A neutral missing Zr atom in VZrO4 (C2/m, No. 12) (36-atom simulation cell) was studied in hybrid DFT (HSE06), where its mean outward NN displacement Δr around the defect equals 0.183 angstrom and its maximum host-atom displacement equals 0.511 angstrom.
ZnCu2Au (100) (I4/mmm, No. 139) (7.5 Å thick film) was studied in rMS-RPBEl (remark: doubtful: the k-mesh, or the interpolation on it, may be too coarse), where its density of electronic states g(E) within roughly 0.2 eV on either side of the Fermi level equals 0.312 states/eV per atom.
Sn2Ag4Ba3 (110) (C2/m, No. 12) (8.9 Å thick film) was studied in DFT (r2SCAN), where its density of electronic states g(E) within roughly 0.2 eV on either side of the Fermi level equals 0.722 states/eV per atom.
SnCdTlKTe4 (010) (I222, No. 23) (8.4 Å thick film) was studied in HISS, where its theoretical band-gap energy equals 2.40 eV.
A (001) thin film of AlLaGe2 (thickness ≈ 7 Å, indices referred to the ordered cell) was studied in vdW-DF-cx, where its theoretical band-gap energy equals 0.00 eV.
Ti4MoN4 (I4/m) was studied in DFT-PBEsol, where its bulk modulus B0 equals 277 GPa.
Within MS1, GaFeHf4 (P4/mcc, No. 124) is found to have a density of electronic states g(E) within roughly 0.4 eV on either side of the Fermi level of 1.031 states/eV per atom.
Within r2SCAN0, W2La2O9 (P-1, No. 2) is found to have a theoretical largest spacing between adjacent energy levels near the Fermi level of 5.677 eV and a theoretical HOMO-LUMO gap of 5.677 eV.
GaNiRuMn (110) (F-43m, No. 216) (4.1 Å thick film) was studied in DFT (r2SCAN), where its density of electronic states g(E) within roughly 0.2 eV on either side of the Fermi level equals 0.793 states/eV per atom and its largest local magnetic moment (spin contribution) equals 3.923 μB.
Within hybrid DFT (HSE06), Ni3RhAg2Cu6 (I4mm) is found to have a magnetic moment per atom of 0.15 μB per atom.
Within DFT (r2SCAN), MgBaTe2O7 (Ama2, No. 40) is found to have a theoretical largest spacing between adjacent energy levels near the Fermi level of 2.749 eV and a theoretical HOMO-LUMO gap of 2.749 eV.
Within DFT-PBEsol, InAg2Y3 (P4/mmm, No. 123) (remark: without LO-TO splitting) is found to have an ω_max(Γ) of 154 cm⁻¹.
A F-on-O substitution in HgRb2O2 (I4/mmm, No. 139) (substituted fraction x = 1/18) was studied in r2SCAN+rVV10, where its total magnetization of the cell equals 1 μB and its largest local magnetic moment (spin contribution) equals 0.506 μB.
Within r2SCAN+D3(BJ)-ATM, Ru5Ta2As (100) (Pbam, No. 55) (8.1 Å thick film) is found to have an E_surf of 2.99 J m-2.
SnIrCa (10-10) (P-62m, No. 189) (6.2 Å thick film) was studied in DFT (r2SCAN), where its density of electronic states g(E) within roughly 0.2 eV on either side of the Fermi level equals 0.265 states/eV per atom.
Within DFT-PBEsol, Rh2CaGeP (100) (I4mm, No. 107) (10.1 Å thick film) is found to have a density of electronic states g(E) within roughly 0.2 eV on either side of the Fermi level of 0.527 states/eV per atom.
Within MS-PBEl, GaMoO4 (I41md, No. 109) (remark: doubtful: it includes the strain energy of another functional's geometry) is found to have a formation energy from the elements of -1.73 eV/atom.
The (0001) surface of Mn (P63/mmc) (9.9 Å film) was studied in DFT (LDA), where its work function Φ equals 5.39 eV. Measurements on Mn (I-43m) find a work function of 4.1 eV (photoelectric).
Within DFT-PBEsol, a Cu-on-Zn substitution (site 1 of 3) in ZnMgSSe (Cm, No. 8) (substituted fraction x = 1/9) is found to have a total magnetization of the cell of 0.998 μB and a largest local magnetic moment (spin contribution) of 0.283 μB.
Within TASK, HfTeHI (R3m) is found to have a CBM effective mass of 0.75 m0.
Within AM05, neutral Ge on the S site in Ge4SSeTe2 (R3m, No. 160) (32-atom cell, chemical potentials of the pure elements) (remark: doubtful: it includes the strain energy of another functional's geometry) is found to have a ΔEf of 1.49 eV.
A Pb-on-Si substitution in Hf2Si (dihafnium silicide) (I4/mcm, No. 140) (substituted fraction x = 1/8) was studied in r2SCAN+SOC, where its density of electronic states g(E) within roughly 0.4 eV on either side of the Fermi level equals 0.411 states/eV per atom.
HgCdMg2Se4 (11-20) (P3m1, No. 156) (4.3 Å thick film) was studied in DFT (LDA), where its ionization energy equals 6.15 eV.
Within DFT (r2SCAN), Sb substituting for Te in Hg3STe2 (C2) (1 in 8) is found to have a substitution energy of 1.01 eV.